Computed values

pristine copper (111) substrate, surface Cu atom (bonded to 9 Cu, and to N of the adsorbate; 0.1 Å above the adsorbate-free surface's top heavy atom; one of 3 alike) beside intact adsorbed NH, θ = 1.14 nm⁻² by r2SCAN ΔSCF on r2SCAN+rVV10 geometries → Cu 2p3/2 core-level binding energy (CLBE, Fermi-level reference, aligned to one measured peak) 932.55 eV, ΔEB(Cu 2p3/2) relative to the substrate line -0.25 eV, initial-state component of the Cu 2p3/2 binding energy shift with respect to the substrate line 0.02 eV, relaxation contribution to the Cu 2p3/2 chemical shift with respect to the substrate peak -0.27 eV